Computed values

- Sr2IrH5 (I4mm), +3.6% axial strain in the [001] direction: PET-OMAD-S (machine-learned potential) lowest optical phonon frequency at Γ (imaginary shown as negative) 113.4 1/cm
- BaHgBiH (P4/nmm): PET-MAD-S 1.6 (machine-learned potential) lowest optical phonon frequency at Γ (imaginary shown as negative) 35.58 1/cm